compound & symmetry & case & method & energy of formation [eV per atom] & measured \\
\hline
tetragonal Mn$_{2}$KN$_{2}$ & I4/mmm & - & r²SCAN & -0.4 & - \\
rhombohedral Al$_{2}$SrSb$_{2}$O$_{7}$ & R-3 & - & r²SCAN & -2.5 & - \\
monoclinic CuLa$_{4}$O$_{7}$ & C2/m & - & r2SCAN+rVV10 & -3.3 & - \\
cubic Sc$_{16}$Ge$_{7}$BSe$_{32}$ & P-43m & - & HSEsol & -1.4 & - \\
Ba2MnI6 & P21/c & - & r2SCAN+U+rVV10 & -1.7 & - \\
hexagonal KGeAs & P6$_{3}$mc & - & r²SCAN & -0.4 & - \\
monoclinic PrIn7Se20 & #8 & - & r2SCAN+rVV10 & -0.5 & - \\
hexagonal Zn$_{2}$Au$_{3}$La & P6/mmm & - & r²SCAN & -0.5 & - \\
PrRhGe & Pnma & - & r²SCAN & -0.9 & - \\
hexagonal HfSc$_{5}$ & P-62m & non-spin-polarized & r²SCAN & 0.0 & - \\
cubic W & Pm-3n & - & r²SCAN & 0.1 & - \\
MgRuSn2 & Fm-3m & - & r²SCAN & 0.1 & - \\
tetragonal Co$_{2}$TaZr$_{2}$ & I4/mmm & - & revTPSS & -0.2 & - \\
Nb3As & P42/n & - & r²SCAN & -0.5 & - \\
hexagonal Nd$_{5}$Sb$_{3}$ & P6$_{3}$/mcm & - & r²SCAN & -1.1 & - \\
tetragonal InTm$_{2}$Te & P4/mmm & - & r2SCAN+rVV10 & -0.8 & - \\
Sr2MnHfO6 & I4/m & - & r²SCAN & -3.1 & - \\
BaAu12 & I4/mmm & - & r²SCAN & -0.2 & - \\
half-Heusler BiPdY & F-43m & - & r²SCAN & -1.1 & - \\
tetragonal Al$_{3}$Fe & P4$_{2}$/mnm & - & r2SCAN+rVV10 & -0.2 & Al3Fe (C2/m): formation enthalpy = -112.1 kJ/mol (298 K) \\
hexagonal Au$_{2}$Ba & P6/mmm & - & r2SCAN+rVV10 & -0.8 & - \\
orthorhombic Sn$_{2}$NiLa & Cmcm & - & r²SCAN & -0.7 & - \\
tetragonal TaRhO$_{4}$ & I4$_{1}$md & - & r²SCAN & -2.2 & - \\
orthorhombic SnSrO$_{3}$ & Pnma & - & r²SCAN & -2.5 & - \\